Computed values

Q: What does r²SCAN give for the O_N–Y_Al complex in w-aluminium nitride (charge -1, atom: Al with 1 O at 1.76 Å and 3 N at 1.86 to 1.91 Å, 1.8 Å from the defect)?
A: The ground-state q_Bader(Al) is 2.39 e and the Al Bader charge variation ΔQ with respect to the perfect lattice is -0.01 e.

Q: What does a mean-field microkinetic model on RPBE//rev-vdW-DF2 (worse than guessing on published processes) give for Ru grown by thermal ALD on Ru(10-15) with the Ru(DMPD)2/O3/H2 sequence (doses: 10 Pa for 2 s then 100 Pa for 10 s then 100 Pa for 10 s, with 5 s purges, dmpd: 2,4-dimethylpentadienyl) (remark: this model missed its lab check; every site acts as a step edge in the model; the precursor already loosens a ligand as it lands; the model has no sink for the precursor's carbon, so any that stays limits growth; no sign that the precursor is stable; near this end, etching may be this functional's error)?
A: The maximum deposition temperature within the ALD window, scanned from 50 to 400 °C is 225 °C.

Q: What does LAK on r²SCAN geometries give for a Ga atom (bonded to 4 O; to 5 O without the defect; 2.31 Å from the defect) at an O vacancy with one H 3.0 Å away (charge -1; as H on metal; the missing O was bonded to 1 In, 1 Ga and 1 Zn; the metals nearest to the vacant site are Zn at 1.6 Å, In at 2.0 Å, Ga at 2.5 Å, Zn at 3.1 Å and Zn at 3.5 Å) in amorphous InGaZnO4 (cooled at 270 K/ps) (remark: such values missed their lab check; a learned potential made the glass; it may ionize in a larger cell; metals trap two of the electrons, and in HSE06 such forms are almost never as stable as charge +1; includes a lasting rearrangement of the glass)?
A: The C_Q (e²qQ/h) of ⁷¹Ga is 25.9 MHz.

Task: estimate the PBEsol on HSE06 geometries result for the Ti_Mg–V_O complex in periclase (magnesium monoxide) (charge +1, spin 1/2, about C2v symmetry, nucleus: Mg with 5 O at 2.06 to 2.14 Å, 3.0 Å from the atom with the most spin, mean of 2 alike) (remark: the isotropic part lacks core polarization).
Answer: isotropic part of the ²⁵Mg hyperfine tensor 1.71 MHz and axial component b of the ²⁵Mg hyperfine tensor (A∥ = A_iso + 2b) -0.19 MHz

Task: estimate the rev-vdW-DF2 result for the band of the Si-O stretch of OH bonded to Si (mixed with the motion of the slab's own bonds; 3 modes per cell) at the reacting site after the step Hf-O-H* + ZnEt2 → Hf-O-ZnEt* + C2H6 (earlier: HfCl4 binds at O-H and loses Cl as HCl, then H2O replaces the grafted group's Cl with OH, releasing HCl (three times)) on α-cristobalite SiO2(101) slab bearing 4.9 single silanols (≡Si-OH) per square nanometer of surface (slab model with a cell area of 1.6 nm²) (remark: the product may have lower forms).
Answer: mean bond length ⟨r⟩ of the stretching bonds 1.632 angstrom

Q: What does r²SCAN+rVV10 with HSE06 band edges give for the point defect Ta_Sb in stibnite diantimony trisulfide (at the 4c position, 5 × S at ⟨d⟩ = 2.70 Å) (remark: a lower state may be missing; spin-orbit coupling matters here, and is left out; less sure for a partly filled d or f shell; a charge may not be stable)?
A: The transition level ε(1−/2−) measured from the VBM is 1.67 eV and the transition level ε(1−/2−) measured down from the CBM is 0.15 eV.

Task: estimate the r²SCAN+rVV10//rev-vdW-DF2 result for dissociation of adsorbed CH2C into CHC* and H* on Al-terminated Ni2Al3(10-11) (remark: the same calculation in rev-vdW-DF2 missed its lab check).
Answer: transition-state energy relative to the adsorbed reactant 1.64 eV

Q: What does RPBE give for He trapped at a vacancy in Co [Fm-3m] (ferromagnetic, He next to 12 Co)?
A: The lowest of the three local vibrational mode energies of He (host atoms fixed) is 49 meV, the energy quantum of the second-highest of the three localised helium vibrations with the host held fixed is 49 meV and the ħω_max of the three He modes (fixed host) is 49 meV.

Task: estimate the HSE result for the Al_Ga–Be_Ga complex in beta-gallium sesquioxide (charge +1, spin 1, on the Ga site with 4 O at a mean 1.84 Å and the Ga site with 6 O at a mean 2.00 Å, about C1 symmetry, nucleus: Al with 6 O at 1.89 to 2.00 Å, part of the defect, 4.58 Å from the atom with the most spin).
Answer: ²⁷Al quadrupolar coupling constant 2.35 MHz, EFG asymmetry (Vxx − Vyy)/Vzz 0.36 and local spin population from Voronoi analysis 0.000 electrons

Task: estimate the r²SCAN+rVV10 result for the reaction Si-O + NH3 → Si-NH2 + H-O of one molecule with one Si-O bond in Si30B8O72 glass (a borosilicate with cation ratio B:Si = 4:15) (attack at the Si of one SiO4 unit, 1.61 Å bond taken as typical, leaving O shared by 2 Si with a bridging angle of 153°) (remark: not checked against measurements; the glass is a bond-switching model; other bonds change too).
Answer: ΔE(free molecule + empty glass → pre-reaction complex) -0.67 eV

Q: What does HSE06-D3(BJ)//r²SCAN+rVV10 give for the etch step (*N)2(*NH)SiF + HF(g) → (*N)(*NH)SiF2 + *NH (HF breaking the Si-N back bond (to *N)) on amorphous Si3N4 with 4.3 NH2 and 4.3 NH per nm² (at the Si that starts bonded to F at 1.61, N at 1.70, N at 1.78 and N at 1.82 Å, whose 1.78 Å bond breaks, 1.16 nm² cell) (remark: r2SCAN+rVV10 missed its lab check on barriers; a higher saddle may lie on the way; its edge-sharing tetrahedra may be unusually reactive; one patch of a glass that a learned potential made; one site of one small amorphous model; the surface is metastable, as it has a lower form)?
A: The energy of the transition state with respect to the infinitely separated reactants is 0.81 eV and the reverse barrier is 2.13 eV.

Task: estimate the PBEsol ΔSCF on r²SCAN+rVV10 geometries result for an N atom (bonded to 2 C and Si, and to In of the surface) of intact adsorbed SiMe2(NMe2)2 on clean InP(110) (areal coverage of 0.68 per square nanometer) (remark: its lab check passed, but had no case like this).
Answer: N 1s binding energy (referenced to the vacuum level of the adsorbate-free surface, calibrated to one measured line) 404.15 eV

Task: estimate the harmonic transition-state theory on RPBE//rev-vdW-DF2 result for splitting of SiCl2CH3* into CH3* + SiCl2* on the mixed cobalt/silicon-terminated CoSi2(110) surface.
Answer: log10 kf(200 °C) in s⁻¹ 1.1, log10 kf(300 °C) in s⁻¹ 3.0, log10 kf(400 °C) in s⁻¹ 4.3 and log10 kb (s⁻¹ per site, unit coverages) at 300 °C 5.5

Q: What does LAK on r²SCAN+rVV10 geometries give for 2H-phase WSe2 (P63/mmc) with 4.17% Zr-for-W substitution (dopant concentration 6.7×10²⁰ cm⁻³) (layered bulk, neutral dopants in a periodic supercell, undoped r2SCAN+rVV10 lattice parameters, without SOC) (remark: the same calculation in HSE06 missed its lab check)?
A: The calculated carrier-induced bandgap shift at matched hole density (undoped host, uniform neutralising background) is 0.001 eV.

Task: estimate the r²SCAN+rVV10//rev-vdW-DF2 result for the reaction Hf(N(CH3)2)2(Cp)* → Hf(N(CH3)2)(Cp)* + N(CH3)2* on Si-terminated HfSi(210) (axes b < c < a) (remark: the same calculation in rev-vdW-DF2 missed its lab check).
Answer: transition-state energy relative to the adsorbed reactant 1.22 eV

Task: estimate the RPBE on r²SCAN+rVV10 geometries result for a shorted capacitor of monoclinic (P21/c) Hf0.5Zr0.5O2 (001) between Ta-ended TaN(111) electrodes (8 cation planes thick, ordered alloy, clamped to the polar phase's lattice, twofold axis a along the polar phase's long axis, rock-salt TaN strained to fit the film, abrupt single-domain model) (remark: not checked against measurements).
Answer: out-of-plane E-field magnitude inside the film 0.0 MV/cm

Q: What does r²SCAN give for Cl transport along the Σ5 (001) twist grain boundary in fcc Rh (remark: this method missed its lab check; may depend on the cell's width)?
A: The ΔE_int for Cl (interstitial or interstitialcy, relative to the most stable Cl state there) is 1.08 eV.

Q: What does LDA on r²SCAN+rVV10 geometries give for an orthorhombic (Pca2_1) Hf0.5Zr0.5O2(001) ferroelectric capacitor with Ti-terminated TiN(111) electrodes at zero bias (8 cation planes thick, ordered alloy, rock-salt TiN strained to fit the film, abrupt single-domain model, polarization counted from cubic fluorite, with W in place of all the outermost cations and 1 O added for each outermost cation at its top interface, at the top electrode) (remark: the same calculation in r2SCAN+rVV10 missed its lab check; sensitive to spin; includes any change in the interface's bonding)?
A: The n-type Schottky barrier for P away from the electrode relative to P toward it is -0.09 eV.

Task: estimate the r²SCAN+rVV10 result for a GaN(10-10) slab with 9.1 HBr per nm² adsorbed on its originally bare surface (in-plane supercell area: 0.99 nm2) (remark: a rebuilt layer, which a real surface needn't reach).
Answer: mean Bader charge of added H bonded to 1 N 0.41 e and mean H-N bond length for added H bonded to 1 N 1.026 angstrom

Task: estimate the one-shot HSE06 on r²SCAN+rVV10 orbitals and geometries result for a free-standing (100) film of 6 cation layers cut from polar orthorhombic (Pca21) ZrO2 (polar axis c, with 1 × (O added as a peroxide) on each face per 26 Å² cell) (remark: not checked against measurements; the bare film is only metastable; it may have no barrier to the lower form; only metastable).
Answer: ΔE_rxn for bare film + O2 → surface peroxide, per O added (negative if exothermic) 0.234 eV and ionization energy shift with respect to the bare film (referenced to the bulk band edge, average of both faces) -0.10 eV

Q: What does PBE0-D3(BJ)/SMD//B3LYP-D4 give for the aqueous cleavage of the Si-H bond of Si-H at a corner of a ten-atom cage cut from silicon and capped with H, as on a (111) face (a cluster model of silicon) by F⁻ with NH4⁺ (reactants plus 3 explicit H2O, preformed etchant complex conc. 1 M, associative mechanism) (remark: this method missed its lab check; no saddle was found, so a constrained structure stands in for it; in ωB97M-V/SMD it lies below a neighboring minimum, so is no barrier from that side)?
A: The free energy of the Si–F bond-forming transition state TS1 relative to the isolated reactants at 25 °C is 61.3 kJ mol⁻¹.

Q: What does HSE06 ΔSCF on r²SCAN+rVV10 geometries give for a surface Hf atom (bonded to 6 O and H; 1.6 Å below the adsorbate-free surface's top heavy atom; one of 2 alike) beside intact adsorbed BH3 on hydroxylated (-111) surface of monoclinic HfO2 with 2.3 terminal and 2.3 bridging OH groups per nm² (areal coverage of 0.76 per square nanometer) (remark: its lab check passed, but had no case like this; its calibration, in a metal, may not carry over; less sure for a transition metal in a compound)?
A: The Hf 4f7/2 binding energy (referenced to the vacuum level of the adsorbate-free surface, calibrated to one measured line) is 21.60 eV.

Task: estimate the rev-vdW-DF2 result for H loss from adsorbed SiH2I2 to give SiHI2* and H* on the Co/Si termination of CoSi(100) after preadsorption of 3.4 CO/nm² (periodic surface cell of 1.17 square nanometres).
Answer: d(Si–H) at the transition state for the bond being cleaved 2.60 angstrom, transition-state imaginary-mode wavenumber with immobile slab atoms, sign dropped 415 cm-1, q_ads(TS), net Bader charge -0.19 e and ZPE correction to Ea,fwd -0.06 eV

Q: What does r²SCAN give for a Ga atom (bonded to 4 O; 1.79 Å from the defect) at an O vacancy (charge +2; the missing O was bonded to 3 Ga; nearest metals Ga at 1.8 Å, Ga at 2.3 Å, Ga at 2.4 Å, Ga at 2.5 Å and In at 3.5 Å) in amorphous indium-gallium oxide (1:5 In:Ga) (remark: not checked against measurements; a learned potential made the glass; without the cell's charged background, about 0.2 eV higher per unit of positive charge; with the core hole its sign may differ)?
A: The Ga 1s XPS binding energy shift (initial-state approximation) referenced to the mean of all Ga sites in the defect-free film is 0.56 eV and the initial-state gallium 1s core-electron binding energy minus that of the same atom without the defect is 0.60 eV.